First-principles data

ωB97M-V//ωB97X-D3(BJ) predicts that the gas-phase dissociative electron attachment e⁻ + SnH(NMe2) → Sn(NMe2) + H⁻ (remark: not checked against measurements) has a thermochemical threshold E_th(0 K) of 1.96 eV. r2SCAN-D4//ωB97X-D3(BJ) gives dissociative electron attachment to gas-phase CI yielding I⁻ and C (remark: not checked against measurements) a thermochemical threshold E_th(0 K) of -0.12 eV. r2SCAN-D4//ωB97X-D3(BJ) predicts that the gas-phase ion-pair formation e⁻ + Si(OMe)3(OCH2CF3) → Si(OMe)3⁺ + OCH2CF3⁻ + e⁻ (remark: not checked against measurements) has a thermochemical threshold E_th(0 K) of 8.92 eV. B2GP-PLYP-D3(BJ)//ωB97X-D3(BJ) predicts that dissociative electron attachment to gas-phase ZnS yielding S⁻ and Zn (remark: not checked against measurements) has a thermochemical threshold E_th(0 K) of -0.65 eV. CCSD(T)//ωB97X-D3(BJ) predicts that the gas-phase dissociative electron attachment e⁻ + CH3CF=CH2 → CH3CFCH⁻ (as loosely held pieces) + H (parent molecule: 2-fluoropropene) (remark: not checked against measurements) has a thermochemical threshold E_th(0 K) of 2.82 eV. CCSD(T)//ωB97X-D3(BJ) gives dissociative ionization of gaseous BO by electron impact to give B + O⁺ + 2 e⁻ (remark: not checked against measurements) a thermochemical threshold E_th(0 K) of 21.70 eV. PBE0-D3(BJ)//ωB97X-D3(BJ) gives the process OsO3F2(g) + e⁻ → OsO2F2(g) + O⁺(g) + 2e⁻ (remark: not checked against measurements) a thermochemical threshold E_th(0 K) of 17.25 eV. r2SCAN-D4//ωB97X-D3(BJ) predicts that the gas-phase dissociative ionization e⁻ + GeMe3(OSiH3) → GeMe3 + SiH3O⁺ (rearranged) + 2 e⁻ (remark: not checked against measurements) has a thermochemical threshold E_th(0 K) of 10.97 eV. PBE0-D3(BJ)//ωB97X-D3(BJ) predicts that the gas-phase dissociative electron attachment e⁻ + WOS2 → WOS + S⁻ (remark: not checked against measurements; a ground state's spin is unsure) has a thermochemical threshold E_th(0 K) of 2.63 eV. B2GP-PLYP-D3(BJ)//ωB97X-D3(BJ) predicts that the gas-phase dissociative ionization e⁻ + AsH2(OiPr) → AsH2 + OiPr⁺ (rearranged) + 2 e⁻ (remark: not checked against measurements) has a thermochemical threshold E_th(0 K) of 8.49 eV. B2GP-PLYP-D3(BJ)//ωB97X-D3(BJ) gives the gas-phase dissociative electron attachment e⁻ + PH(SiH3) → P(SiH3) + H⁻ (remark: not checked against measurements) a thermochemical threshold E_th(0 K) of 2.66 eV. B2GP-PLYP-D3(BJ)//ωB97X-D3(BJ) predicts that the gas-phase dissociative electron attachment e⁻ + MoF5(NHMe) → MoF5 + NHMe⁻ (remark: not checked against measurements) has a thermochemical threshold E_th(0 K) of 2.06 eV. PBE0-D3(BJ)//ωB97X-D3(BJ) gives the gas-phase ion-pair formation e⁻ + MoCp2(NH2) → MoCp(NH2)⁺ + Cp⁻ + e⁻ (remark: not checked against measurements) a thermochemical threshold E_th(0 K) of 7.56 eV. CCSD(T)//ωB97X-D3(BJ) predicts that the gas-phase DEA pathway of TeBr(NH2) with TeBr⁻ as the ionic fragment and NH2 as the neutral fragment (remark: not checked against measurements) has a thermochemical threshold E_th(0 K) of -0.06 eV. CCSD(T)//ωB97X-D3(BJ) gives the gas-phase dissociative electron attachment e⁻ + Ti(NMe2)(OH) → Ti(OH)⁻ + NMe2 (remark: not checked against measurements) a thermochemical threshold E_th(0 K) of 2.98 eV. PBE0-D3(BJ)//ωB97X-D3(BJ) predicts that the reaction In(SH)3(g) + e⁻ → In(SH)2⁺(g) + SH(g) + 2e⁻ (remark: not checked against measurements) has a thermochemical threshold E_th(0 K) of 10.18 eV. r2SCAN-D4//ωB97X-D3(BJ) gives the gas-phase dissociative electron attachment e⁻ + HfF3(OH) → HfF2(OH) + F⁻ (remark: not checked against measurements) a thermochemical threshold E_th(0 K) of 3.62 eV. PBE0-D3(BJ)//ωB97X-D3(BJ) gives the gas-phase dissociative electron attachment e⁻ + Ru(allyl)(CO)2 → Ru(allyl)(CO)⁻ + CO (remark: not checked against measurements; a ground state's spin is unsure) a thermochemical threshold E_th(0 K) of 1.24 eV. B2GP-PLYP-D3(BJ)//ωB97X-D3(BJ) gives the reaction GeF2(OH)(g) + e⁻ → GeF2(g) + OH⁻(g) (remark: not checked against measurements) a thermochemical threshold E_th(0 K) of 0.19 eV. B2GP-PLYP-D3(BJ)//ωB97X-D3(BJ) gives the reaction SeBr(NH2)(g) + e⁻ → SeBr⁺(g) + NH2(g) + 2e⁻ (remark: not checked against measurements) a thermochemical threshold E_th(0 K) of 11.52 eV. r2SCAN-D4//ωB97X-D3(BJ) gives the gas-phase ion-pair formation e⁻ + SiMe2(NCO) → SiMe(NCO)⁺ + CH3⁻ + e⁻ (remark: not checked against measurements) a thermochemical threshold E_th(0 K) of 10.68 eV. CCSD(T)//ωB97X-D3(BJ) predicts that the gas-phase ion-pair formation e⁻ + GaH2Br → GaHBr⁺ + H⁻ + e⁻ (remark: not checked against measurements) has a thermochemical threshold E_th(0 K) of 9.99 eV. PBE0-D3(BJ)//ωB97X-D3(BJ) gives the gas-phase ion-pair formation e⁻ + RhCp(PH3) → RhCp⁻ + PH3⁺ + e⁻ (remark: not checked against measurements; a ground state's spin is unsure) a thermochemical threshold E_th(0 K) of 10.70 eV. r2SCAN-D4//ωB97X-D3(BJ) gives the gas-phase dissociative electron attachment e⁻ + Mg(OH)(OMe) → Mg(OH) + OCH3⁻ (remark: not checked against measurements) a thermochemical threshold E_th(0 K) of 2.38 eV. PBE0-D3(BJ)//ωB97X-D3(BJ) gives the gas-phase dissociative electron attachment e⁻ + GaCpCl2 → GaCl2 + Cp⁻ (remark: not checked against measurements) a thermochemical threshold E_th(0 K) of 0.84 eV. r2SCAN-D4//ωB97X-D3(BJ) predicts that gas-phase ion-pair production with cation rearrangement (e⁻ + V(O)H3 → VH3⁺ + O⁻ + e⁻) (remark: not checked against measurements) has a thermochemical threshold E_th(0 K) of 12.18 eV. PBE0-D3(BJ)//ωB97X-D3(BJ) gives the process GeCl2(NH2)2(g) + e⁻ → GeCl(NH2)2(g) + Cl⁺(g) + 2e⁻ (remark: not checked against measurements) a thermochemical threshold E_th(0 K) of 17.02 eV. r2SCAN-D4//ωB97X-D3(BJ) predicts that the gas-phase dissociative electron attachment e⁻ + InCl2(OEt) → InCl2 + OEt⁻ (remark: not checked against measurements) has a thermochemical threshold E_th(0 K) of 1.16 eV. B2GP-PLYP-D3(BJ)//ωB97X-D3(BJ) gives the gas-phase dissociative electron attachment e⁻ + EtPO3H2 → CH2P(O)(OH)2 + CH3⁻ (parent molecule: ethylphosphonic acid) (remark: not checked against measurements) a thermochemical threshold E_th(0 K) of 3.81 eV. CCSD(T)//ωB97X-D3(BJ) gives dissociative ionization of gas-phase ZnHI by electron impact to give ZnI⁺ + H + 2e⁻ (remark: not checked against measurements) a thermochemical threshold E_th(0 K) of 11.52 eV. PBE0-D3(BJ)//ωB97X-D3(BJ) gives the gas-phase ion-pair formation e⁻ + SiMeBr → SiBr⁺ + CH3⁻ + e⁻ (remark: not checked against measurements) a thermochemical threshold E_th(0 K) of 10.47 eV. r2SCAN-D4//ωB97X-D3(BJ) gives the gas-phase dissociative electron attachment e⁻ + GaMe2(dmae) → GaMe2⁻ + dmae (dmae: 2-dimethylaminoethoxo) (remark: not checked against measurements) a thermochemical threshold E_th(0 K) of 3.44 eV.